We ran optB88-vdW on ordered LuInSe₂.₅S₀.₅ (Cm) and found that its directionally averaged hole effective mass (harmonic mean) is 0.341 m0. We ran DFT (LDA) on Au2In2SeS3 (Cm) (remark: doubtful) and found that its directionally averaged hole effective mass (harmonic mean) is 0.763 m0. When CdThF₆ (Fm3̄m) is calculated with r2SCAN+D3(BJ), the directionally averaged hole effective mass (harmonic mean) is 1.026 m0. We ran optB88-vdW on BaO₃ (Aea2) and found that its directionally averaged hole effective mass (harmonic mean) is 2.353 m0.